Relaxed structures from a DFT study of Ca at the Σ3 (110) twist grain boundary in bcc Mo

They can include metastable forms and reference structures, such as a clean host or a free molecule. Learned potentials proposed many of the starting structures, and made any amorphous part.

A periodic cell (CaMo155), relaxed in r2SCAN with the first 24 atoms held:
156
Lattice="7.7178 5.4573 0 -7.7178 5.4573 0 -1.2939 -1.0299 29.1011" pbc="T T T"
Mo -3.859 4.106 0.008
Mo 3.859 4.106 0.008
Mo -3.859 6.834 0.008
Mo 3.859 6.834 0.008
Mo -1.278 2.285 0.075
Mo 1.276 3.164 0.08
Mo -1.278 5.014 0.075
Mo 6.44 5.014 0.075
Mo -6.442 5.892 0.08
Mo 1.276 5.893 0.08
Mo -1.278 7.742 0.075
Mo 1.276 8.621 0.08
Mo -3.873 1.317 26.81
Mo 1.288 2.204 26.816
Mo -3.873 4.046 26.81
Mo 3.845 4.046 26.81
Mo -6.43 4.932 26.816
Mo 1.288 4.933 26.816
Mo -3.873 6.774 26.81
Mo 1.288 7.661 26.816
Mo -1.293 0.379 26.88
Mo -1.293 3.108 26.88
Mo -1.293 5.836 26.88
Mo -1.293 8.565 26.88
Mo 0.002 1.365 2.283
Mo 2.577 2.279 2.267
Mo -2.573 3.183 2.268
Mo 0.001 4.093 2.281
Mo -5.141 5.008 2.269
Mo 2.577 5.008 2.269
Mo -2.572 5.913 2.267
Mo 5.146 5.912 2.269
Mo 0.001 6.822 2.282
Mo 2.575 7.737 2.268
Mo -2.572 8.641 2.268
Mo 0.002 9.551 2.282
Mo -1.285 2.283 4.494
Mo 1.291 3.186 4.493
Mo -3.857 4.099 4.485
Mo 3.861 4.098 4.486
Mo -1.285 5.01 4.495
Mo 6.433 5.011 4.493
Mo -6.428 5.916 4.491
Mo 1.291 5.915 4.492
Mo -3.856 6.828 4.487
Mo 3.862 6.827 4.489
Mo -1.285 7.739 4.493
Mo 1.291 8.643 4.492
Mo 0.004 1.372 6.717
Mo 2.578 2.282 6.719
Mo -2.57 3.19 6.721
Mo 0.004 4.103 6.717
Mo -5.137 5.009 6.719
Mo 2.578 5.011 6.72
Mo -2.572 5.92 6.715
Mo 5.144 5.919 6.714
Mo 0.004 6.83 6.718
Mo 2.58 7.738 6.719
Mo -2.571 8.652 6.717
Mo 0.003 9.56 6.717
Mo -1.289 2.291 8.938
Mo 1.289 3.189 8.947
Mo -3.857 4.106 8.949
Mo 3.864 4.107 8.945
Mo -1.282 5.017 8.947
Mo 6.437 5.022 8.945
Mo -6.426 5.92 8.941
Mo 1.293 5.92 8.944
Mo -3.853 6.835 8.944
Mo -1.282 7.744 8.938
Mo 1.292 8.648 8.941
Mo 3.862 6.833 8.952
Mo 0.001 9.556 11.147
Mo 0.01 1.379 11.169
Mo 2.589 2.303 11.158
Mo -2.568 3.197 11.177
Mo 0.006 4.11 11.162
Mo -5.139 5.014 11.155
Mo 2.574 5.019 11.175
Mo -2.564 5.925 11.155
Mo 5.145 5.922 11.171
Mo 0.011 6.842 11.159
Mo 2.574 7.747 11.171
Mo -2.565 8.658 11.158
Mo -6.491 5.935 13.28
Mo -1.29 2.328 13.375
Mo 1.288 3.173 13.391
Mo -3.837 4.082 13.414
Mo 3.864 4.093 13.436
Mo -1.255 5.048 13.356
Mo 6.433 5.034 13.359
Mo 1.288 5.92 13.388
Mo -3.796 6.85 13.364
Mo 3.865 6.813 13.428
Mo -1.258 7.772 13.356
Mo 1.287 8.664 13.382
Mo -0.136 1.353 15.668
Mo -0.022 4.049 15.689
Mo -2.521 4.89 15.74
Mo 5.125 4.929 15.743
Ca -5.186 5.76 15.669
Mo -0.024 6.765 15.675
Mo -2.601 7.659 15.738
Mo -0.047 9.47 15.687
Mo -2.597 2.191 15.754
Mo -5.159 2.965 15.76
Mo 2.575 3.164 15.776
Mo 2.572 5.806 15.76
Mo 1.267 2.205 17.945
Mo -1.303 8.557 17.943
Mo -1.3 0.374 17.956
Mo -1.298 3.1 17.979
Mo -3.872 4.012 17.962
Mo 3.845 4.019 17.962
Mo -6.48 4.906 18.01
Mo 1.257 4.942 17.967
Mo -1.297 5.829 17.954
Mo 3.854 6.724 17.979
Mo -3.847 6.759 18.012
Mo 1.268 7.644 17.956
Mo -0.019 1.299 20.182
Mo -2.583 2.203 20.179
Mo -5.15 3.096 20.181
Mo 2.552 3.113 20.183
Mo -0.014 4.017 20.172
Mo -2.577 4.92 20.189
Mo 5.14 4.926 20.177
Mo -5.16 5.837 20.181
Mo 2.558 5.832 20.18
Mo -0.018 6.752 20.169
Mo -2.585 7.657 20.165
Mo -0.011 9.475 20.158
Mo -1.294 0.379 22.404
Mo -3.867 1.294 22.406
Mo 1.272 2.201 22.405
Mo -1.296 3.111 22.416
Mo -3.869 4.023 22.404
Mo 3.851 4.021 22.398
Mo -6.443 4.929 22.401
Mo 1.271 4.929 22.405
Mo -1.3 5.842 22.402
Mo -3.87 6.752 22.4
Mo 1.27 7.659 22.4
Mo -1.297 8.569 22.419
Mo -0.01 1.298 24.624
Mo -2.579 2.201 24.621
Mo -5.156 3.118 24.612
Mo 2.562 3.117 24.613
Mo -7.729 4.028 24.621
Mo -0.012 4.029 24.622
Mo -2.58 4.933 24.624
Mo 5.136 4.933 24.628
Mo -5.156 5.846 24.61
Mo 2.562 5.846 24.608
Mo -0.008 6.756 24.628
Mo -2.579 7.66 24.621

A periodic cell (CaMo155), relaxed in r2SCAN with the first 24 atoms held:
156
Lattice="7.7178 5.4573 0 -7.7178 5.4573 0 -1.2939 -1.0299 29.1011" pbc="T T T"
Mo -3.859 4.106 0.008
Mo 3.859 4.106 0.008
Mo -3.859 6.834 0.008
Mo 3.859 6.834 0.008
Mo -1.278 2.285 0.075
Mo 1.276 3.164 0.08
Mo -1.278 5.014 0.075
Mo 6.44 5.014 0.075
Mo -6.442 5.892 0.08
Mo 1.276 5.893 0.08
Mo -1.278 7.742 0.075
Mo 1.276 8.621 0.08
Mo -3.873 1.317 26.81
Mo 1.288 2.204 26.816
Mo -3.873 4.046 26.81
Mo 3.845 4.046 26.81
Mo -6.43 4.932 26.816
Mo 1.288 4.933 26.816
Mo -3.873 6.774 26.81
Mo 1.288 7.661 26.816
Mo -1.293 0.379 26.88
Mo -1.293 3.108 26.88
Mo -1.293 5.836 26.88
Mo -1.293 8.565 26.88
Mo -0.002 1.367 2.284
Mo 2.571 2.281 2.268
Mo -2.577 3.185 2.27
Mo -0.003 4.095 2.28
Mo -5.146 5.01 2.27
Mo 2.571 5.009 2.27
Mo -2.577 5.914 2.267
Mo 5.142 5.914 2.266
Mo -0.004 6.823 2.284
Mo 2.572 7.738 2.268
Mo -2.578 8.642 2.271
Mo -0.004 9.55 2.279
Mo -1.293 2.285 4.492
Mo 1.282 3.189 4.494
Mo -3.864 4.101 4.486
Mo 3.854 4.102 4.482
Mo -1.294 5.012 4.495
Mo 6.424 5.013 4.495
Mo -6.438 5.914 4.487
Mo 1.281 5.916 4.491
Mo -3.865 6.829 4.489
Mo 3.853 6.828 4.489
Mo -1.295 7.741 4.492
Mo 1.282 8.647 4.493
Mo -0.008 1.379 6.723
Mo 2.565 2.285 6.71
Mo -2.586 3.194 6.717
Mo -0.012 4.106 6.721
Mo -5.149 5.017 6.725
Mo 2.562 5.011 6.726
Mo -2.582 5.924 6.719
Mo 5.131 5.923 6.715
Mo -0.009 6.834 6.718
Mo 2.566 7.743 6.714
Mo -2.587 8.651 6.721
Mo -0.009 9.564 6.716
Mo -1.306 2.284 8.937
Mo -3.875 4.1 8.938
Mo -1.301 5.018 8.939
Mo 6.417 5.021 8.941
Mo -6.438 5.93 8.944
Mo 1.279 5.934 8.932
Mo 3.846 6.838 8.948
Mo -1.293 7.758 8.938
Mo 1.275 8.653 8.942
Mo 1.273 3.199 8.956
Mo 3.842 4.104 8.951
Mo -3.868 6.838 8.962
Mo 0.011 4.095 11.113
Mo -2.622 5.951 11.117
Mo 2.56 7.755 11.148
Mo -0.007 9.587 11.145
Mo -0.017 1.38 11.163
Mo 2.554 2.298 11.183
Mo -2.592 3.193 11.182
Mo -5.162 5.024 11.17
Mo 2.56 5.025 11.174
Mo 5.116 5.913 11.159
Mo -0.017 6.844 11.163
Mo -2.592 8.668 11.173
Mo -1.282 2.24 13.351
Mo 1.259 3.19 13.388
Mo 6.433 5.054 13.369
Mo -6.454 5.919 13.382
Mo 1.337 5.959 13.385
Mo -3.909 6.841 13.442
Mo 3.837 6.804 13.44
Mo -1.296 7.893 13.371
Mo 1.263 8.659 13.373
Mo -3.991 4.047 13.458
Mo 3.835 4.09 13.453
Ca -1.326 5.098 13.459
Mo 0.002 1.302 15.692
Mo -2.572 2.215 15.734
Mo 5.144 4.926 15.739
Mo 0.019 6.771 15.714
Mo -2.577 7.64 15.744
Mo 0.002 9.496 15.7
Mo -5.154 3.07 15.752
Mo 2.594 3.083 15.774
Mo 0.06 4.005 15.763
Mo -2.635 4.914 15.845
Mo -5.15 5.823 15.768
Mo 2.599 5.808 15.77
Mo 1.286 7.656 17.948
Mo -1.288 0.375 17.952
Mo 1.288 2.195 17.969
Mo -1.273 3.091 17.967
Mo -3.852 4.015 17.954
Mo 3.866 4.01 17.966
Mo -6.436 4.932 17.954
Mo 1.29 4.928 17.97
Mo -1.285 5.839 17.971
Mo 3.863 6.743 17.961
Mo -3.861 6.754 17.978
Mo -1.288 8.564 17.955
Mo -0.001 1.288 20.173
Mo -2.572 2.208 20.173
Mo -5.153 3.104 20.183
Mo 2.571 3.109 20.182
Mo 0 4.019 20.176
Mo -2.57 4.932 20.179
Mo 5.148 4.933 20.177
Mo -5.145 5.831 20.176
Mo 2.573 5.836 20.172
Mo -0.004 6.746 20.17
Mo -2.57 7.663 20.18
Mo -0.003 9.477 20.168
Mo -1.289 0.384 22.408
Mo -3.859 1.295 22.405
Mo 1.281 2.198 22.403
Mo -1.289 3.111 22.409
Mo -3.86 4.026 22.405
Mo 3.858 4.026 22.404
Mo -6.439 4.931 22.405
Mo 1.28 4.93 22.404
Mo -1.287 5.843 22.41
Mo -3.86 6.753 22.404
Mo 1.283 7.659 22.398
Mo -1.287 8.57 22.409
Mo -0.007 1.301 24.623
Mo -2.574 2.203 24.622
Mo -5.152 3.117 24.609
Mo 2.567 3.118 24.611
Mo -7.724 4.028 24.62
Mo -0.005 4.028 24.622
Mo -2.576 4.931 24.623
Mo 5.144 4.931 24.622
Mo -5.151 5.847 24.611
Mo 2.567 5.848 24.609
Mo -0.007 6.757 24.624
Mo -2.575 7.661 24.623

A periodic cell (CaMo155), relaxed in r2SCAN with the first 24 atoms held:
156
Lattice="7.7178 5.4573 0 -7.7178 5.4573 0 -1.2939 -1.0299 29.1011" pbc="T T T"
Mo -3.859 4.106 0.008
Mo 3.859 4.106 0.008
Mo -3.859 6.834 0.008
Mo 3.859 6.834 0.008
Mo -1.278 2.285 0.075
Mo 1.276 3.164 0.08
Mo -1.278 5.014 0.075
Mo 6.44 5.014 0.075
Mo -6.442 5.892 0.08
Mo 1.276 5.893 0.08
Mo -1.278 7.742 0.075
Mo 1.276 8.621 0.08
Mo -3.873 1.317 26.81
Mo 1.288 2.204 26.816
Mo -3.873 4.046 26.81
Mo 3.845 4.046 26.81
Mo -6.43 4.932 26.816
Mo 1.288 4.933 26.816
Mo -3.873 6.774 26.81
Mo 1.288 7.661 26.816
Mo -1.293 0.379 26.88
Mo -1.293 3.108 26.88
Mo -1.293 5.836 26.88
Mo -1.293 8.565 26.88
Mo 0.004 1.357 2.28
Mo 2.579 2.271 2.27
Mo -2.57 3.175 2.267
Mo 0.003 4.085 2.284
Mo -5.139 4.999 2.267
Mo 2.577 5 2.266
Mo -2.571 5.903 2.269
Mo 5.147 5.904 2.269
Mo 0.004 6.815 2.279
Mo 2.579 7.729 2.271
Mo -2.57 8.633 2.267
Mo 0.004 9.543 2.284
Mo -1.282 2.266 4.495
Mo 1.293 3.17 4.49
Mo -3.852 4.083 4.489
Mo 3.866 4.084 4.488
Mo -1.28 4.998 4.488
Mo 6.437 4.997 4.492
Mo -6.423 5.899 4.494
Mo 1.294 5.899 4.494
Mo -3.854 6.811 4.485
Mo 3.864 6.81 4.482
Mo -1.282 7.723 4.494
Mo 1.294 8.628 4.491
Mo 0.011 1.349 6.72
Mo 2.586 2.259 6.718
Mo -2.566 3.169 6.708
Mo 0.008 4.075 6.723
Mo -5.137 4.988 6.72
Mo 2.586 4.989 6.716
Mo -2.569 5.894 6.723
Mo 5.155 5.9 6.725
Mo 0.008 6.805 6.715
Mo 2.587 7.718 6.722
Mo -2.567 8.626 6.712
Mo 0.009 9.535 6.717
Mo 1.304 3.17 8.936
Mo 3.87 4.074 8.948
Mo -1.282 4.982 8.944
Mo 6.437 4.978 8.932
Mo -6.419 5.893 8.938
Mo 1.299 5.891 8.94
Mo -3.844 6.812 8.937
Mo -1.276 7.716 8.943
Mo 1.292 8.611 8.937
Mo -1.275 2.256 8.956
Mo -3.851 4.074 8.962
Mo 3.874 6.808 8.951
Mo -0.012 1.362 11.114
Mo -5.098 4.96 11.117
Mo 0.004 6.783 11.142
Mo -2.562 8.613 11.148
Mo 2.591 2.26 11.181
Mo -2.557 3.154 11.182
Mo 0.015 4.077 11.163
Mo 2.6 4.998 11.159
Mo -2.559 5.885 11.17
Mo 5.155 5.884 11.175
Mo 2.589 7.7 11.172
Mo 0.015 9.528 11.165
Mo -1.258 2.268 13.381
Mo 1.286 3.225 13.354
Mo -3.813 4.043 13.445
Mo 3.881 4.082 13.443
Mo -1.262 4.995 13.376
Mo 6.379 4.96 13.383
Mo 1.284 5.868 13.369
Mo -1.264 7.713 13.367
Mo 1.29 8.491 13.361
Ca -6.39 5.829 13.461
Mo -3.724 6.835 13.46
Mo 3.877 6.794 13.457
Mo -5.149 3.145 15.746
Mo 2.564 3.101 15.742
Mo -0.011 4.051 15.689
Mo 2.564 5.853 15.746
Mo -0.008 6.773 15.696
Mo -2.57 7.711 15.75
Mo -0.023 9.5 15.706
Mo -0.076 1.348 15.767
Mo -2.606 2.237 15.767
Mo -2.574 4.96 15.762
Mo 5.108 4.967 15.77
Mo -5.086 5.866 15.859
Mo -1.294 8.59 17.95
Mo -1.298 0.404 17.97
Mo 1.264 2.242 17.969
Mo -1.298 3.139 17.968
Mo -3.863 4.031 17.978
Mo 3.849 4.044 17.964
Mo -6.443 4.952 17.972
Mo 1.279 4.957 17.95
Mo -1.29 5.858 17.954
Mo -3.87 6.772 17.959
Mo 3.845 6.777 17.966
Mo 1.279 7.685 17.952
Mo -0.013 1.314 20.176
Mo -2.579 2.222 20.183
Mo -5.156 3.127 20.179
Mo 2.564 3.124 20.173
Mo -0.011 4.045 20.174
Mo -2.581 4.958 20.177
Mo 5.137 4.953 20.173
Mo -5.155 5.857 20.18
Mo 2.562 5.857 20.176
Mo -0.008 6.769 20.168
Mo -2.572 7.685 20.183
Mo -0.007 9.501 20.17
Mo -1.293 0.397 22.412
Mo -3.866 1.311 22.404
Mo 1.276 2.216 22.402
Mo -1.294 3.129 22.41
Mo -3.865 4.041 22.404
Mo 3.851 4.042 22.405
Mo -6.444 4.942 22.403
Mo 1.277 4.944 22.401
Mo -1.292 5.854 22.412
Mo -3.866 6.768 22.405
Mo 1.274 7.672 22.403
Mo -1.296 8.583 22.406
Mo -0.01 1.308 24.622
Mo -2.579 2.211 24.622
Mo -5.154 3.125 24.612
Mo 2.563 3.126 24.61
Mo -7.726 4.037 24.624
Mo -0.009 4.035 24.623
Mo -2.578 4.939 24.623
Mo 5.14 4.938 24.621
Mo -5.153 5.855 24.612
Mo 2.563 5.854 24.611
Mo -0.01 6.765 24.62
Mo -2.578 7.669 24.621

A periodic cell (CaMo155), relaxed in r2SCAN with the first 24 atoms held:
156
Lattice="7.7178 5.4573 0 -7.7178 5.4573 0 -1.2939 -1.0299 29.1011" pbc="T T T"
Mo -3.859 4.106 0.008
Mo 3.859 4.106 0.008
Mo -3.859 6.834 0.008
Mo 3.859 6.834 0.008
Mo -1.278 2.285 0.075
Mo 1.276 3.164 0.08
Mo -1.278 5.014 0.075
Mo 6.44 5.014 0.075
Mo -6.442 5.892 0.08
Mo 1.276 5.893 0.08
Mo -1.278 7.742 0.075
Mo 1.276 8.621 0.08
Mo -3.873 1.317 26.81
Mo 1.288 2.204 26.816
Mo -3.873 4.046 26.81
Mo 3.845 4.046 26.81
Mo -6.43 4.932 26.816
Mo 1.288 4.933 26.816
Mo -3.873 6.774 26.81
Mo 1.288 7.661 26.816
Mo -1.293 0.379 26.88
Mo -1.293 3.108 26.88
Mo -1.293 5.836 26.88
Mo -1.293 8.565 26.88
Mo -0.001 1.358 2.282
Mo 2.573 2.272 2.268
Mo -2.576 3.177 2.267
Mo -0.002 4.086 2.282
Mo -5.145 5 2.268
Mo 2.573 5 2.269
Mo -2.576 5.905 2.268
Mo 5.142 5.904 2.269
Mo -0.002 6.815 2.281
Mo 2.573 7.729 2.268
Mo -2.574 8.634 2.267
Mo -0.001 9.544 2.282
Mo -1.292 2.267 4.494
Mo 1.285 3.171 4.493
Mo -3.863 4.084 4.487
Mo 3.855 4.084 4.488
Mo -1.291 4.996 4.492
Mo 6.426 4.996 4.492
Mo -6.433 5.901 4.493
Mo 1.284 5.9 4.492
Mo -3.861 6.813 4.485
Mo 3.856 6.814 4.486
Mo -1.291 7.725 4.492
Mo 1.284 8.629 4.491
Mo -0.005 1.349 6.717
Mo 2.568 2.262 6.722
Mo -2.579 3.17 6.717
Mo -0.006 4.08 6.716
Mo -5.147 4.99 6.716
Mo 2.571 4.991 6.716
Mo -2.582 5.901 6.717
Mo 5.138 5.899 6.718
Mo -0.005 6.808 6.717
Mo 2.569 7.716 6.718
Mo -2.582 8.629 6.717
Mo -0.006 9.537 6.717
Mo -1.294 2.264 8.947
Mo 1.285 3.162 8.937
Mo -3.868 4.075 8.943
Mo -1.295 4.989 8.941
Mo 6.421 4.99 8.944
Mo -6.44 5.893 8.946
Mo 1.278 5.888 8.943
Mo -3.864 6.803 8.949
Mo 3.85 6.802 8.945
Mo -1.295 7.718 8.941
Mo 1.278 8.624 8.937
Mo 3.853 4.077 8.951
Mo -0.005 6.813 11.147
Mo -0.01 1.344 11.159
Mo 2.564 2.255 11.175
Mo -2.593 3.147 11.157
Mo -0.013 4.075 11.166
Mo -5.157 4.984 11.155
Mo 2.569 4.986 11.172
Mo -2.584 5.895 11.154
Mo 5.139 5.889 11.176
Mo 2.561 7.706 11.158
Mo -2.578 8.619 11.173
Mo -0.016 9.526 11.158
Mo -1.226 4.978 13.272
Mo -1.29 2.288 13.385
Mo 1.29 3.127 13.375
Mo -3.932 4.038 13.358
Mo 3.85 4.073 13.431
Mo 6.426 4.994 13.383
Mo -6.467 5.869 13.354
Mo 1.285 5.878 13.364
Mo -3.88 6.805 13.421
Mo 3.849 6.795 13.438
Mo -1.29 7.702 13.382
Mo 1.253 8.601 13.359
Mo 0.016 1.311 15.686
Mo -5.125 3.128 15.745
Mo 0.132 4.011 15.667
Ca -2.537 5.014 15.665
Mo -5.206 5.893 15.743
Mo 0.037 6.804 15.685
Mo 0.013 9.51 15.672
Mo -2.578 2.157 15.769
Mo 2.588 3.139 15.761
Mo 5.139 4.973 15.757
Mo 2.588 5.857 15.751
Mo -2.575 7.81 15.767
Mo -1.272 3.13 17.946
Mo 1.295 7.694 17.944
Mo -1.265 0.392 17.968
Mo 1.291 2.234 17.977
Mo -3.874 4.029 18.011
Mo 3.858 4.066 17.982
Mo -6.428 4.964 17.953
Mo 1.293 4.963 17.956
Mo -1.245 5.886 18.009
Mo -3.849 6.776 17.96
Mo 3.869 6.771 17.962
Mo -1.276 8.605 17.956
Mo 0.004 1.317 20.172
Mo -2.558 2.22 20.184
Mo -5.139 3.135 20.163
Mo 2.577 3.131 20.178
Mo 0.009 4.035 20.182
Mo -2.563 4.956 20.181
Mo 5.154 4.959 20.18
Mo -5.147 5.871 20.188
Mo 2.571 5.866 20.176
Mo 0.001 6.775 20.16
Mo -2.573 7.694 20.182
Mo 0.009 9.498 20.17
Mo -1.283 0.399 22.412
Mo -3.858 1.316 22.399
Mo 1.284 2.218 22.409
Mo -1.284 3.128 22.412
Mo -3.855 4.043 22.401
Mo 3.86 4.044 22.406
Mo -6.43 4.944 22.395
Mo 1.281 4.949 22.397
Mo -1.287 5.857 22.407
Mo -3.856 6.772 22.404
Mo 1.284 7.674 22.412
Mo -1.282 8.585 22.407
Mo -0.003 1.307 24.62
Mo -2.573 2.213 24.623
Mo -5.149 3.128 24.609
Mo 2.569 3.129 24.61
Mo -7.724 4.04 24.628
Mo -0.005 4.039 24.624
Mo -2.572 4.941 24.621
Mo 5.146 4.942 24.62
Mo -5.148 5.855 24.614
Mo 2.571 5.854 24.617
Mo -0.004 6.766 24.621
Mo -2.573 7.669 24.623

A periodic cell (CaMo155), relaxed in r2SCAN with the first 24 atoms held:
156
Lattice="7.7178 5.4573 0 -7.7178 5.4573 0 -1.2939 -1.0299 29.1011" pbc="T T T"
Mo -3.859 4.106 0.008
Mo 3.859 4.106 0.008
Mo -3.859 6.834 0.008
Mo 3.859 6.834 0.008
Mo -1.278 2.285 0.075
Mo 1.276 3.164 0.08
Mo -1.278 5.014 0.075
Mo 6.44 5.014 0.075
Mo -6.442 5.892 0.08
Mo 1.276 5.893 0.08
Mo -1.278 7.742 0.075
Mo 1.276 8.621 0.08
Mo -3.873 1.317 26.81
Mo 1.288 2.204 26.816
Mo -3.873 4.046 26.81
Mo 3.845 4.046 26.81
Mo -6.43 4.932 26.816
Mo 1.288 4.933 26.816
Mo -3.873 6.774 26.81
Mo 1.288 7.661 26.816
Mo -1.293 0.379 26.88
Mo -1.293 3.108 26.88
Mo -1.293 5.836 26.88
Mo -1.293 8.565 26.88
Mo -0.001 1.367 2.283
Mo 2.573 2.283 2.267
Mo -2.574 3.186 2.269
Mo -0.001 4.096 2.28
Mo -5.144 5.01 2.269
Mo 2.574 5.011 2.269
Mo -2.576 5.914 2.268
Mo 5.143 5.914 2.267
Mo -0.001 6.825 2.282
Mo 2.574 7.739 2.268
Mo -2.575 8.643 2.268
Mo -0.002 9.553 2.28
Mo -1.29 2.287 4.492
Mo 1.286 3.19 4.493
Mo -3.861 4.102 4.487
Mo 3.857 4.103 4.487
Mo -1.29 5.015 4.495
Mo 6.427 5.015 4.494
Mo -6.432 5.918 4.491
Mo 1.285 5.918 4.491
Mo -3.861 6.831 4.488
Mo 3.857 6.832 4.488
Mo -1.289 7.745 4.492
Mo 1.286 8.648 4.493
Mo -0.004 1.379 6.719
Mo 2.571 2.287 6.718
Mo -2.58 3.2 6.72
Mo -0.005 4.108 6.716
Mo -5.146 5.017 6.721
Mo 2.572 5.018 6.72
Mo -2.578 5.93 6.713
Mo 5.139 5.929 6.715
Mo -0.004 6.837 6.72
Mo 2.57 7.743 6.715
Mo -2.58 8.656 6.718
Mo -0.003 9.565 6.717
Mo -1.29 2.296 8.945
Mo 1.283 3.204 8.94
Mo -3.864 4.112 8.938
Mo 3.854 4.113 8.943
Mo -1.294 5.024 8.946
Mo 6.425 5.023 8.941
Mo -6.437 5.931 8.944
Mo 1.282 5.932 8.94
Mo -1.292 7.753 8.941
Mo 1.285 8.662 8.946
Mo -3.866 6.837 8.951
Mo 3.855 6.845 8.952
Mo -0.006 1.394 11.147
Mo 2.573 2.31 11.16
Mo -2.58 3.203 11.179
Mo 0 4.127 11.151
Mo -5.155 5.032 11.184
Mo 2.568 5.032 11.164
Mo -2.581 5.934 11.168
Mo 5.131 5.925 11.159
Mo -0.006 6.85 11.156
Mo 2.567 7.759 11.171
Mo -2.581 8.66 11.163
Mo -0.013 9.571 11.152
Mo -1.319 2.347 13.317
Mo 6.42 5.039 13.349
Mo -6.41 5.915 13.316
Mo 1.276 3.223 13.357
Mo -3.864 4.096 13.426
Mo 3.849 4.096 13.419
Mo -1.287 5.061 13.37
Mo 1.275 5.941 13.367
Mo -3.859 6.834 13.428
Mo 3.845 6.818 13.433
Mo -1.289 7.775 13.362
Mo 1.272 8.659 13.386
Ca -0.011 1.308 15.652
Mo -2.67 2.23 15.746
Mo 2.57 3.088 15.744
Mo -0.004 4.131 15.677
Mo -2.599 4.932 15.742
Mo 5.127 4.893 15.736
Mo -5.065 5.75 15.746
Mo 2.573 5.797 15.745
Mo -0.011 6.758 15.685
Mo -2.597 7.647 15.737
Mo -0.021 9.389 15.695
Mo -5.138 3.05 15.754
Mo -1.327 0.354 18.007
Mo 1.305 2.207 18.006
Mo -1.303 3.103 17.96
Mo -3.868 4.005 17.989
Mo 3.851 4.005 17.95
Mo -6.437 4.914 17.955
Mo 1.268 4.93 17.95
Mo -1.305 5.839 17.962
Mo -3.866 6.733 17.965
Mo 3.847 6.731 17.965
Mo 1.284 7.634 17.964
Mo -1.289 8.545 17.95
Mo -0.01 1.284 20.179
Mo -2.584 2.206 20.189
Mo -5.155 3.099 20.179
Mo 2.559 3.101 20.164
Mo -0.017 4.022 20.175
Mo -2.58 4.927 20.181
Mo 5.141 4.924 20.167
Mo -5.15 5.819 20.186
Mo 2.564 5.825 20.174
Mo -0.011 6.742 20.175
Mo -2.582 7.658 20.175
Mo -0.004 9.463 20.175
Mo -1.292 0.381 22.406
Mo -3.864 1.289 22.399
Mo 1.274 2.196 22.4
Mo -1.295 3.11 22.411
Mo -3.866 4.021 22.409
Mo 3.852 4.022 22.411
Mo -6.442 4.923 22.405
Mo 1.276 4.922 22.399
Mo -1.294 5.839 22.41
Mo -3.868 6.754 22.398
Mo 1.276 7.652 22.405
Mo -1.295 8.568 22.405
Mo -0.009 1.297 24.621
Mo -2.577 2.199 24.624
Mo -5.153 3.114 24.61
Mo 2.564 3.116 24.609
Mo -7.728 4.028 24.624
Mo -0.009 4.026 24.623
Mo -2.578 4.931 24.621
Mo 5.14 4.929 24.621
Mo -5.155 5.847 24.613
Mo 2.562 5.847 24.616
Mo -0.009 6.755 24.619
Mo -2.576 7.656 24.627
